DFT results

Cd3SnS3Te in Amm2, #38; hybrid DFT (HSE06); density of states within about 0.2 eV of the Fermi level 0.071 states/eV per atom
Be2Cd3SSe4 in Imm2, #44; DFT (r2SCAN); shear modulus (Hill average) 25.22 GPa; Young's modulus (Hill average) 66.42 GPa; Poisson's ratio (Hill average) 0.317; longitudinal speed of sound in a polycrystal 4.303 km/s; transverse speed of sound in a polycrystal 2.228 km/s
Ti3O in R32, at 2 GPa; DFT (r2SCAN); lattice constant a 5.117 Å; lattice constant c 28.51 Å; density 4.919 g/cm³; mean distance to the nearest neighbour 2.064 Å; shortest distance from O to its first shell of neighbours 2.063 Å; longest distance from O to its first shell of neighbours 2.068 Å
CrRu2ZnN in P4/mmm, #123; DFT (r2SCAN); elastic constant C13 104.2 GPa; elastic constant C33 414.6 GPa; elastic constant C44 86.45 GPa; largest spin moment on one atom 2.460 μB; Poisson's ratio (Hill average) 0.274; longitudinal speed of sound in a polycrystal 6.532 km/s
Ga2TeS in P-3m1, #164; B1WC; computed band gap 0.8 eV
Zr3PtNiCuAl3 in P-6, #174; WC (remark: doubtful: it includes the strain energy of another functional's geometry); formation energy -0.7 eV/atom
Zn2LuSbO6 in C2/m, #12; MACE-MPA-0 (machine-learned potential) (remark: without LO-TO splitting); highest zone-center phonon 721 cm-1
NiPd3Te6 in R3m, #160; MACE-MPA-0 (machine-learned potential); bulk modulus 38 GPa
SnGeC4 in Cm, #8; AM05; volume 12 Å³/atom
Cd2Ge2PAs3 in C2, #5; M06; computed band gap 1.2 eV
Pd5PbP in P4/mmm; PET-OMAD-S (machine-learned potential); elastic constant C44 40.13 GPa; Poisson's ratio (Hill average) 0.366; longitudinal speed of sound in a polycrystal 4.347 km/s; transverse speed of sound in a polycrystal 1.997 km/s; elastic Debye temperature 267.4 K
ZnInBiTe in R3m; DFT (r2SCAN); density 6.363 g/cm³; mean distance to the nearest neighbour 2.756 Å; lattice constant a 4.575 Å; lattice constant c 22.32 Å; mean distance from the Bi site to its 4 nearest neighbours 2.811 Å